HSE06@PBE predicts that a sheet of SnO2 (P63mc) (1 layer) has a computed Eg (direct) of 4.973 eV. When SnO2 (P42/mnm) is measured, the band gap is 3.7 eV (n-type).